Calculated properties

At the PBEsol level, the band of the Hf-Cl stretch of Cl bonded to Hf (one mode per cell) at the reacting site after the step HfCl4 → HfCl3* + Cl* on clean Rh(111) surface (1.0 nm² cell) (remark: the product may have lower forms) shows a mean bond distance of the stretching bonds of 2.327 Å. According to r²SCAN+rVV10, single Sc adatom on a free-standing pristine GaSe monolayer (at the transition state for passing through) has a deformation energy of the sheet of 2.94 eV. According to ωB97X-D3(BJ), the reactant complex of the gas-phase ligand exchange PtH2(MeCp)(CH3) + BH3 → PtH3(MeCp) + BH2CH3 (singlet) has a distance between the Pt and C atoms whose bond is broken in the reaction of 2.06 Å, a Mayer bond index of the Pt-C bond that the reaction cleaves of 0.93, a distance between the B and H atoms whose bond is broken in the reaction of 1.20 Å, a Mayer bond index of the B-H bond that the reaction cleaves of 0.97, a distance between the Pt and H atoms that become bonded in the reaction of 2.86 Å and a MBO of the Pt–H bond that forms in the reaction of 0.00. At the r²SCAN level, vacancy-mediated migration of platinum in RhAl in Pm-3m (on Al's site, paired with a vacancy of Al) shows a Bader charge on Pt at the saddle point of -2.48 e, a local magnetic moment on Pt in the transition state of 0 Bohr magnetons, a relaxation volume at the saddle point of 5.4 Å³, a shortest Pt–Al separation in the transition-state geometry of 2.33 Å and a shortest Pt–Rh separation in the transition-state geometry of 2.64 Å. According to HSE06, a bismuth substitutional on tin in rutile SnO2 (in its lowest form at each charge) (remark: not checked against measurements) has a ΔE_f (q = -1, E_F = E_VBM) at a hydrostatic volume change ΔV/V_0 = -1.5% of 303 meV, a ΔE_f (q = -1, E_F = E_VBM) at a hydrostatic volume change ΔV/V_0 = +1.5% of -292 meV, a ΔE_form (-2% biaxial strain, (001) plane, q = -1, E_F at VBM) of 439 meV, a ΔE_form (+2% biaxial strain, (001) plane, q = -1, E_F at VBM) of -367 meV, a change in defect formation energy at -1% strain under uniaxial stress along [100], charge state -1, Fermi level at the VBM of 41 meV and a change in defect formation energy at +1% strain under uniaxial stress along [100], charge state -1, Fermi level at the VBM of -41 meV. According to r²SCAN, an O atom (bonded to 3 Ga; 3.29 Å from the defect) at an O vacancy (charge +2; the missing O was bonded to 3 Ga; nearest metals Ga at 2.0 Å, Ga at 2.2 Å, Ga at 2.6 Å, Ga at 3.1 Å and Ga at 3.4 Å) in a-Ga2O3 (remark: not checked against measurements; a learned potential made the glass; without the cell's charged background, about 0.2 eV higher per unit of positive charge; with the core hole its sign may differ) has an O 1s binding energy shift in the initial-state approximation, relative to the O mean in the pristine film of 0.29 eV and a change in the atom's initial-state O 1s binding energy on introducing the defect of 0.11 eV. At the r²SCAN+rVV10 level, B3-type AlN with cation-site occupancies of 25% Mg and 25% Ge (stress-free, one quasi-random Al24Mg12Ge12N48 cell) shows an average Bader charge of Al of 2.49 e, an average Bader charge of Ge of 2.03 e, an average Bader charge of Mg of 1.69 e and an average Bader charge of N of -2.17 e. According to r²SCAN on r²SCAN+rVV10 geometries, a C atom (in CH3AlCl; bonded to 3 H and Al) of the adsorbed product of the step O-H* + AlMe2Cl → O-AlMeCl* + CH4 on hydroxyl-covered monoclinic HfO2(001) with a bridging OH density of 7.6 × 10¹⁴ cm⁻² (coverage 0.95 per nm²) (remark: the product may have lower forms) has a ground-state Bader charge of C of -0.67 e, a Bader charge on C in the core-hole state, including the charge of the hole of -1.36 e and a core-hole-induced increase in the adsorbate's Bader electron count (overestimates CT) of 0.13. At the ωB97X-D3(BJ) level, the transition state for conversion of SiBr4 and CH3SH into SiBr3SCH3 and HBr by homogeneous vapor-phase protonolysis (singlet path) shows a breaking Si–Br bond length of 2.85 Å, a Mayer bond order of the breaking Si–Br bond of 0.47, a breaking H–S bond length of 1.46 Å, a Mayer bond order of the breaking H–S bond of 0.67, an incipient Si–S bond distance of 2.22 Å and a Mayer's bond order for the nascent silicon-sulfur bond of 0.90. At the PBEsol ΔSCF on r²SCAN+rVV10 geometries level, an O atom (bonded to Mo) of intact adsorbed MoO2Cl2 on bare bixbyite Y2O3(111) (coverage 0.52 per nm²) (remark: its lab check passed, but had no case like this; partly dissociated, with a bond stretched by over 18%; at best metastable, as a reacted form is lower; less sure, as electrons probably drifted into a level that the hole pulls down) shows an O 1s binding energy (referenced to the vacuum level of the adsorbate-free surface, calibrated to one measured line) of 536.13 eV and a binding energy offset of the oxygen 1s photoemission peak from the substrate's own peak of 2.08 eV. According to r²SCAN, interstitial hydrogen near the interface of a HfO2 layer on Ga-terminated GaAs(001) (0.1 Å into the GaAs from interface 2, the lower cation-terminated (001) face of GaAs against HfO2, bonded to 1 O at charge +1, bonded to 1 Ga + 1 Hf at charge -1, Fermi level at the VBM of GaAs, against H2 molecules) (remark: one site in one model; not checked against measurements) has a formation energy, charge state +1 of 0.05 eV and a formation energy, charge state -1 of 1.50 eV. According to HSE06 (partly with r²SCAN force constants) + T-matrix and Boltzmann transport, a zirconium substitutional on aluminum in AlN (charge -1, 2 unpaired electrons, no free-carrier scattering, averaged over directions) (remark: the same calculation in r2SCAN missed its lab check on dopants that give free carriers; the defect's scattering is probably a little low; leaves out scattering by the defect's spin or reorientation; from a small supercell, whose images affect the defect strongly) has a defect density threshold for 10% suppression of κ_ph at T = 300 K of 2.1e+18 per cm³ and a defect density threshold for 50% suppression of κ_ph at T = 300 K of 3.7e+19 per cm³.